{"compound": "kesterite-type ZnCu2GeTe4", "system": "uniaxial [100] strain of +2%, laterally clamped", "method": "HISS+SOC", "theoretical minimum direct band gap [eV]": 0.920, "strain energy [meV/atom]": 2.555, "longitudinal stress in uniaxial tension (+) or compression (−) [GPa]": 1.489}
{"compound": "ZnAsTe", "space_group": "Pmn21", "method": "DFT-LDA", "theoretical band gap [eV]": 0.0}
{"compound": "ZrMnCu2S4", "space_group": "Fmm2", "method": "PBEsol+U", "net magnetic moment μ [μ_B/atom]": 0.0}
{"compound": "Al3Cu3NbTa", "space_group": "P4mm", "method": "DFT (PBEsol)", "ΔEf [eV atom⁻¹]": -0.1}